Within r2SCAN, orthorhombic Pd3Sr2AsP2 (Immm) (remark: metallic, and in good metals electrons carry most of the heat) is found to have a ratio of bulk modulus to shear modulus of 2.11, a longitudinal wave velocity of 4.82 km s⁻¹, a shear wave velocity of 2.60 km s⁻¹, a mean sound velocity vm of 2.90 km s⁻¹, a Debye temperature TD of 319 K and a theoretical minimum κL of 0.76 W/m·K.
Within r2SCAN, tetragonal CoFe2Si (P4mm) (remark: metallic, and in good metals electrons carry most of the heat) is found to have a ratio of bulk modulus to shear modulus of 1.87, a longitudinal wave velocity of 6.96 km s⁻¹, a shear wave velocity of 3.89 km s⁻¹, a mean sound velocity vm of 4.33 km s⁻¹, a Debye temperature TD of 581 K and a theoretical minimum κL of 1.7 W/m·K.
Within r2SCAN, LaScTaIr2 (I-4m2) (remark: metallic, and in good metals electrons carry most of the heat) is found to have a ratio of bulk modulus to shear modulus of 3.91, a longitudinal wave velocity of 4.03 km s⁻¹, a shear wave velocity of 1.76 km s⁻¹, a mean sound velocity vm of 1.99 km s⁻¹, a Debye temperature TD of 213 K and a theoretical minimum κL of 0.54 W/m·K.
Within r2SCAN+rVV10, VS2 (R3m) is found to have a ratio of bulk modulus to shear modulus of 1.58, a longitudinal wave velocity of 5.00 km s⁻¹, a shear wave velocity of 2.93 km s⁻¹, a mean sound velocity vm of 3.25 km s⁻¹, a Debye temperature TD of 372 K and a theoretical minimum κL of 0.89 W/m·K.